a calculation of the electrons' pair interaction (RPA screening on LDA's bands) predicts that CY<sub>2</sub> electride has a dimensionless screened Coulomb repulsion μ of 0.54.
a calculation of the electrons' pair interaction (RPA screening on LDA's bands) predicts that Al<sub>12</sub>Pd<sub>7</sub>Y<sub>2</sub> (No. 174) has a dimensionless screened Coulomb repulsion μ of 0.15.